First-principles data

Q: What does HSE06 give for the (10-11) rhombohedral Sn4Ni3 surface [R-3m] (10.5 Å slab)?
A: The work function φ is 4.47 eV.

Task: estimate the vdW-DF-cx result for the (110) cubic AlCuIrTi surface [F-43m] (8.5 Å slab).
Answer: work function φ 4.09 eV